Ti$_{2}$O (dititanium oxide) in Cmcm, #63 | DFT (LDA) | E$_{f}$ -2.12 eV atom⁻¹
Zr$_{2}$CoSi$_{2}$ in C2/m, #12, -1% uniaxial strain along [100] | GAM | atomic volume 15.1 A^3/atom
Zn8SeTe7 in P3m1 | PET-OMAD-S (machine-learned potential) | E$_{f}$ -0.42 eV atom⁻¹
LiRh$_{2}$NiC in P4/mmm, #123, on the lattice of MgRh2NiC | DFT-r2SCAN (remark: without LO-TO splitting) | highest Γ-point phonon frequency 562 cm^-1